Q: What does DFT-r2SCAN give for Ga<sub>5</sub>CoLi [P4/mmm, No. 123]?
A: The minimum cobalt–gallium bond distance d<sub>min</sub> is 2.43 Å, the shortest Ga–Ga distance is 2.61 Å and the minimum lithium–gallium bond distance d<sub>min</sub> is 2.76 Å.

Task: estimate the DFT-r2SCAN result for Au<sub>5</sub>AgY<sub>6</sub> [Cmmm, No. 65].
Answer: minimum yttrium–gold bond distance d<sub>min</sub> 3.03 Å and minimum yttrium–silver bond distance d<sub>min</sub> 3.12 Å

Task: estimate the DFT-r2SCAN result for Y<sub>8</sub>SiSe<sub>4</sub>S<sub>3</sub> [R-3m, No. 166].
Answer: minimum yttrium–sulfur bond distance d<sub>min</sub> 2.76 Å, minimum yttrium–silicon bond distance d<sub>min</sub> 2.76 Å and minimum yttrium–selenium bond distance d<sub>min</sub> 2.92 Å

Q: What does DFT-r2SCAN give for AgSeS [P2/m, No. 10]?
A: The shortest S–S distance is 2.02 Å, the shortest Se–Se distance is 2.30 Å and the minimum silver–selenium bond distance d<sub>min</sub> is 2.69 Å.

Q: What does r2SCAN+rVV10 give for PtRhLa<sub>4</sub>Te<sub>2</sub> [P2/m, No. 10]?
A: The minimum lanthanum–rhodium bond distance d<sub>min</sub> is 2.92 Å, the minimum lanthanum–platinum bond distance d<sub>min</sub> is 2.98 Å and the minimum lanthanum–tellurium bond distance d<sub>min</sub> is 3.28 Å.

Q: What does DFT-r2SCAN give for Be<sub>13</sub>Y [Fm-3c, No. 226]?
A: The shortest Be–Be distance is 2.14 Å and the minimum yttrium–beryllium bond distance d<sub>min</sub> is 3.00 Å.

Task: estimate the DFT-r2SCAN result for TiGd<sub>2</sub>O<sub>5</sub> [P2<sub>1</sub>/c, No. 14].
Answer: minimum titanium–oxygen bond distance d<sub>min</sub> 1.78 Å and minimum gadolinium–oxygen bond distance d<sub>min</sub> 2.27 Å

Q: What does r2SCAN+U give for SrCrVO5 [C2/c]?
A: The minimum vanadium–oxygen bond distance d<sub>min</sub> is 1.71 Å, the minimum chromium–oxygen bond distance d<sub>min</sub> is 1.89 Å and the minimum strontium–oxygen bond distance d<sub>min</sub> is 2.36 Å.

Q: What does DFT-r2SCAN give for Ga<sub>5</sub>Ir<sub>2</sub> [C2/c, No. 15]?
A: The minimum iridium–gallium bond distance d<sub>min</sub> is 2.46 Å.

Q: What does r2SCAN+U+rVV10 give for TiAl<sub>2</sub>Cl<sub>8</sub> [P2<sub>1</sub>/c, No. 14]?
A: The minimum aluminum–chlorine bond distance d<sub>min</sub> is 2.10 Å and the minimum titanium–chlorine bond distance d<sub>min</sub> is 2.55 Å.

Task: estimate the DFT-r2SCAN result for FeSc<sub>6</sub>Ge<sub>2</sub> [P-62m, No. 189].
Answer: minimum scandium–iron bond distance d<sub>min</sub> 2.67 Å and minimum scandium–germanium bond distance d<sub>min</sub> 2.81 Å

Q: What does DFT-r2SCAN give for CuHfSnS4 [Imma]?
A: The minimum copper–sulfur bond distance d<sub>min</sub> is 2.31 Å, the minimum hafnium–sulfur bond distance d<sub>min</sub> is 2.53 Å and the minimum tin–sulfur bond distance d<sub>min</sub> is 2.66 Å.

Q: What does DFT-r2SCAN give for FeCo<sub>2</sub>Ge [P4/mmm, No. 123]?
A: The minimum cobalt–iron bond distance d<sub>min</sub> is 2.47 Å and the minimum cobalt–germanium bond distance d<sub>min</sub> is 2.50 Å.

Q: What does DFT-r2SCAN give for Rh<sub>5</sub>Mn<sub>4</sub>Mg [P4/mmm, No. 123]?
A: The minimum manganese–rhodium bond distance d<sub>min</sub> is 2.60 Å and the minimum magnesium–rhodium bond distance d<sub>min</sub> is 2.68 Å.

Q: What does DFT-r2SCAN give for SnAlSr<sub>2</sub>S<sub>5</sub> [Cmc2<sub>1</sub>, No. 36]?
A: The minimum aluminum–sulfur bond distance d<sub>min</sub> is 2.21 Å, the minimum tin–sulfur bond distance d<sub>min</sub> is 2.52 Å and the minimum strontium–sulfur bond distance d<sub>min</sub> is 2.99 Å.

Q: What does DFT-r2SCAN give for Pd<sub>8</sub>Mg<sub>2</sub>As [P4/mmm, No. 123]?
A: The minimum palladium–arsenic bond distance d<sub>min</sub> is 2.48 Å, the minimum magnesium–palladium bond distance d<sub>min</sub> is 2.79 Å and the shortest Pd–Pd distance is 2.79 Å.

Q: What does r2SCAN+rVV10 give for C<sub>15</sub>H<sub>6</sub>CuN<sub>7</sub>S [Pmn2<sub>1</sub>, No. 31]?
A: The minimum carbon–hydrogen bond distance d<sub>min</sub> is 1.08 Å, the minimum carbon–nitrogen bond distance d<sub>min</sub> is 1.16 Å, the shortest C–C distance is 1.38 Å, the minimum carbon–sulfur bond distance d<sub>min</sub> is 1.63 Å and the minimum copper–nitrogen bond distance d<sub>min</sub> is 1.90 Å.

Task: estimate the DFT-r2SCAN result for ZnNi<sub>6</sub>P [R-3m, No. 166].
Answer: minimum nickel–phosphorus bond distance d<sub>min</sub> 2.14 Å, shortest Ni–Ni distance 2.30 Å and minimum nickel–zinc bond distance d<sub>min</sub> 2.51 Å

Task: estimate the r2SCAN+U result for CrIn<sub>2</sub>Na<sub>3</sub>O<sub>6</sub> [C2/m, No. 12].
Answer: minimum chromium–oxygen bond distance d<sub>min</sub> 2.05 Å, minimum indium–oxygen bond distance d<sub>min</sub> 2.19 Å and minimum sodium–oxygen bond distance d<sub>min</sub> 2.36 Å

Task: estimate the DFT-r2SCAN result for BaZnGa2Ge [Imm2].
Answer: minimum gallium–germanium bond distance d<sub>min</sub> 2.59 Å, shortest Ga–Ga distance 2.62 Å, minimum zinc–gallium bond distance d<sub>min</sub> 2.62 Å and minimum barium–germanium bond distance d<sub>min</sub> 3.46 Å

Task: estimate the DFT-r2SCAN result for CsCN<sub>7</sub> [P2<sub>1</sub>2<sub>1</sub>2<sub>1</sub>, No. 19].
Answer: shortest N–N distance 1.13 Å, minimum carbon–nitrogen bond distance d<sub>min</sub> 1.33 Å and minimum cesium–nitrogen bond distance d<sub>min</sub> 3.19 Å

Task: estimate the r2SCAN+rVV10 result for Cs<sub>2</sub>AsS<sub>5</sub> [P-1, No. 2].
Answer: shortest S–S distance 2.00 Å, minimum arsenic–sulfur bond distance d<sub>min</sub> 2.12 Å and minimum cesium–sulfur bond distance d<sub>min</sub> 3.51 Å

Task: estimate the r2SCAN+rVV10 result for Cs2RbCu2Br6 [C2/m].
Answer: minimum copper–bromine bond distance d<sub>min</sub> 2.32 Å, minimum rubidium–bromine bond distance d<sub>min</sub> 3.32 Å and minimum cesium–bromine bond distance d<sub>min</sub> 3.58 Å

Task: estimate the r2SCAN+rVV10 result for YLaSe<sub>2</sub> [R3m, No. 160].
Answer: minimum yttrium–selenium bond distance d<sub>min</sub> 2.82 Å and minimum lanthanum–selenium bond distance d<sub>min</sub> 3.01 Å